| crystal | case | functional | remark | minimum segregation energy over all sites, relative to an interstitial site in bulk Mo (negative if bound) [eV] |
|---|---|---|---|---|
| H at the Σ7 (321)[-111] symmetric tilt grain boundary in bcc Mo | one solute atom per 0.93 nm² | r2SCAN | this method missed its lab check | -0.81 |